Calculated properties

Compound; Space group; System; Method; Remark; κ_L reduction at room temperature [%]; Defect-induced thermal resistivity at room temperature [m K/kW]
rutile SnO₂; P4₂/mnm; C at the O position, charge +4, C relaxed off the site, like an interstitial beside a vacancy, no free-carrier scattering, 1e20 defects/cm³, averaged over directions; r²SCAN + T-matrix and Boltzmann transport; "this method missed its lab check on dopants that give free carriers; the defect's scattering is probably a little low"; 61; 33
MgO; Fm-3m; interstitial Zn, charge +2, no free-carrier scattering, 1e20 defects/cm³; PBEsol (partly with r²SCAN force constants) + T-matrix and Boltzmann transport; "the same calculation in r2SCAN missed its lab check on dopants that give free carriers; the defect's scattering is probably a little low"; 43; 14